formula  symmetry  system  method  remark  result  experiment
Ba6PdRh  No. 12  neutral palladium monovacancy (V_Pd), 32-atom cell  DFT (PBEsol)  -  density of electronic states g(E) within roughly 0.4 eV on either side of the Fermi level 0.808 states/eV per atom  -
O2Zr  No. 12  (010) face, 7.4 Å film  r2SCAN meta-GGA  -  conduction band minimum below the vacuum level 2.40 eV  O2Zr (phase not stated): electron affinity 2.07 eV
Ag11CuSbSn3  No. 25  neutral silver monovacancy (V_Ag) (site 2 of 6), 32-atom cell, from the pure elements  r2SCAN meta-GGA  -  ΔE_f 0.16 eV  -
Ba2AgZn3In4  P-4m2  neutral Ba-on-In antisite (site 2 of 3), 30-atom cell, from the pure elements  r2SCAN meta-GGA  doubtful  ΔE_f 0.96 eV  -
AgAl6Cu3  No. 156  palladium substitutional on copper (Pd_Cu) (site 1 of 3), 1 in 12  MS-B86bl  -  density of electronic states g(E) within roughly 0.4 eV on either side of the Fermi level 0.262 states/eV per atom  -
AgAl3Ni  No. 160  (11-20) face, 5.7 Å film  DFT (PBEsol)  -  surface energy 1.28 J m-2  -
PtGeS  Pca21  (010) surface, 11.8 Å film  DFT (PBEsol)  -  surface energy 1.59 J m-2  -
CuF3  No. 204  neutral interstitial copper (Cu_i), 32-atom cell  DFT (PBEsol)  -  density of electronic states g(E) within roughly 0.4 eV on either side of the Fermi level 0.486 states/eV per atom  -
HfSi4Ti  No. 51  (100) face, 9.0 Å film  PET-OMat-S (machine-learned potential)  -  surface energy 1.56 J m-2  -
CaYAgTe3  Cmcm  -  MACE-MPA-0 (machine-learned potential)  -  elastic Debye temperature θ_D 176.0 K  -
InSnCrF6  P3  -  LDA+U  doubtful  harmonic mean of the directional hole effective masses 3.257 mₑ  -
Fe2Mn2NiPt  No. 38  -  r2SCAN meta-GGA  doubtful: it relaxed to a cell whose proportions differ from the given one's by over 8%  magnetic moment 2.45 μ_B/atom  -
La3LuO6  No. 148  -  HSE06 hybrid DFT  -  calculated largest spacing between adjacent energy levels near the Fermi level 5.332 eV; calculated HOMO-LUMO gap 5.332 eV  -
Ga8Ru3Sc3Zn  No. 160  close pair  HSE06 hybrid DFT  -  density of electronic states g(E) within roughly 0.4 eV on either side of the Fermi level 0.278 states/eV per atom  -
Ag4TeO4S  P213  Fe substituting for Ag (6-fold site), 1 in 16  PBEsol+U  doubtful: the moment doesn't fit the electron count, so bands are partly filled on this k-mesh  total spin magnetic moment of the cell 3.25 μ_B; largest single-site spin moment (m_max) 3.402 μ_B  -
CdCu3MgSi  No. 186  -  HSE03  doubtful  density of electronic states g(E) within roughly 0.4 eV on either side of the Fermi level 0.190 states/eV per atom  -